crystal  space group  system  method  magnetic moment [μB per atom]
trigonal LiCrSe2(11-20)  P-3m1, trigonal  10.9 Å thick layer  PBEsol  0.75